First-principles data

We ran PBEsol on a neutral Cu vacancy (next to 6 Cu and 8 Ti) in Ti4MoCu3 [P4/mmm] (32-atom cell) (remark: doubtful) and found that its M_tot per cell is 6.721 μ_B.
We ran BEEF-vdW on the (110) surface of tetragonal LaCu2SnSb [P4/nmm, tetragonal] (d_slab = 8.8 Å) (remark: doubtful: it includes the strain energy of another functional's geometry) and found that its surface energy per unit area is 0.8 J/m².
When a two-dimensional (2D) nanosheet of trigonal Zr3S5Te [P31m, trigonal] (thickness 1 layer) is calculated with LDA, the CBM depth below vacuum is 5.4 eV.
When Se substituting for O (site 7 of 9) in triclinic strontium metasilicate [P-1, triclinic] (1 of 18 replaced) is calculated with LDA (remark: doubtful: it includes the strain energy of another functional's geometry), the energy of substitution is 5.7 eV.
When tetragonal La2AuGa7 [P-4m2, tetragonal] is calculated with vdW-DF-C09, the N(E) within ~0.4 eV of EF is 0.307 states/eV per atom.
We ran PBEsol on neutral interstitial Ag in rhombohedral AuAg12Sn6 [R-3, rhombohedral] (vs. pure elements, 38 atoms/cell) and found that its E_form is -0.2 eV.
When Nb substituting for Ta in TaAs [I41md] (1 in 18) is calculated with r2SCAN+D3(BJ)+SOC, the energy of substitution is -0.3 eV.
When Mg substituting for Ca (14-fold site) in Ca9Sn3O2 [P-3m1] (1 in 18) is calculated with PBEsol+D3(BJ) (remark: doubtful: it includes the strain energy of another functional's geometry), the energy of substitution is 1.2 eV.
We ran PBEsol on the (11-20) surface of rhombohedral CdAlSbS [R3m, rhombohedral] (d_slab = 6.4 Å) and found that its CBM depth below vacuum is 4.3 eV.
We ran HSE06 on Sb substituting for Nb (5-fold site) in tetragonal Ba2Nb5O9 [P4/mmm, tetragonal] (1 of 10 replaced) and found that its energy of substitution is 5.3 eV.
When the (10-11) surface of Pd2Te3 [R-3c] (11.5 Å film) is calculated with HSE06, the work function Φ is 5.1 eV.
We ran vdW-DF on the (100) surface of tetragonal SrScPd2Al [I-4m2, tetragonal] (d_slab = 6.4 Å) and found that its N(E) within ~0.2 eV of EF is 0.749 states/eV per atom.